hydrogen-terminated germanium (111) with one Ge-H bond per top-layer atom, etch step (*Ge)Ge(OH)3 + H2O(g) → *GeH + Ge(OH)4(g) (H2O breaking the last Ge-Ge back bond; once the site has reacted with 2 H2O), simulation box with 1.25 nm² in-plane area
functional: r²SCAN+rVV10
remark: so low a frequency is only rough
lower bound on the transition state's imaginary frequency: 43 cm-1